1. YBi₂O₄Br in P4/mmm: GW (G0W0@r²SCAN) computed least direct gap 3.16 eV, quasiparticle weight at valence top 0.78, quasiparticle weight at conduction bottom 0.83, computed band gap with spin-orbit coupling 2.51 eV, computed least direct gap with spin-orbit coupling 2.96 eV